Calculated properties

With r2SCAN, we obtain for rhombohedral Al2 Ca3 Cu7 in R-3m a formation enthalpy of -0.19 eV atom⁻¹.

Calculations on trigonal Cl6 Cs1 Mo1 V1 in P3m1 with r2SCAN+U+rVV10 yield a cell volume per atom of 29.9 Å³ per atom.

With PBE, we obtain for cubic C2 Si1 V1 Zr6 in Fm-3m a volumetric mass density of 5.89 g/cm^3, a ΔE vs. competing phases of 277 meV atom⁻¹, a cohesive energy of the solid of 6.64 eV atom⁻¹ and a density of states at the Fermi level of 0.47 per eV per atom.

With r2SCAN+D4, we obtain for monoclinic As8 Cl2 S9 in Cm a cell volume per atom of 26.9 Å³ per atom.

With r2SCAN+rVV10, we obtain for cubic Na3TaS4 (sodium tetrathiotantalate) in P-43m a formation enthalpy of -1.23 eV atom⁻¹.

Calculations on tetragonal Cr1 H1 S2 in I41md with PBE yield a largest local moment of 2.67 Bohr magnetons, a magnetisation μ_0M of 0.53 T and an energy of the lowest non-ferromagnetic order relative to the ferromagnetic state of 13 meV per magnetic atom.

With HSE06, we obtain for tetragonal At4 Cl1 Cs5 in P4/mmm a calculated minimum direct band gap of 4.05 eV.

Calculations on orthorhombic Cr2 H3 O6 V1 in Pmn21 with r2SCAN+U+rVV10 yield a cell volume per atom of 7.9 Å³ per atom.

Calculations on tetragonal Cl4 Hg1 Li2 in I-42m with HSEsol yield a cell volume per atom of 24.5 Å³ per atom.

With the filling of voids (a learned potential's choice of filling), we obtain for triclinic Ba1 Ge2 Ni2 O8 in P-1 (element: Li) a number of Li atoms inserted per formula unit of 2.

With r2SCAN, we obtain for rhombohedral B1 Be7 P3 in R3m a cell volume per atom of 11.2 Å³ per atom.

With PBE, we obtain for TiTa5Sn2 in P-4m2 a net magnetic moment μ of 0.00 μB per atom.

With r2SCANh, we obtain for monoclinic F1 O2 Sb1 in Cc a cell volume per atom of 12.4 Å³ per atom.

Calculations on hexagonal Ba8 P1 Pd1 in P-6m2 with r2SCAN yield a largest local moment of 0.07 Bohr magnetons, a magnetisation μ_0M of 0.01 T and a magnitude of the spin polarization at the Fermi level of 49 %.

With HSE06, we obtain for orthorhombic Be1 Ca1 Li2 N2 in Pnnm a calculated minimum direct band gap of 3.73 eV.

With PET-OMat, harmonic, on a structure that the potential relaxed and DFT didn't, we obtain for orthorhombic F13 Tl5 Zn2 in Cmmm a wavenumber of the lowest-lying q = 0 optical phonon computed with an ML potential (negative for an unstable mode) of 24 cm-1, a highest Γ-point phonon frequency without LO-TO splitting (machine-learning potential) of 411 cm-1, a MLIP-predicted frequency of the softest cell-doubling mode (negative for an unstable mode) of 10 cm-1 and a maximum phonon frequency (machine-learning potential) of 453 cm-1.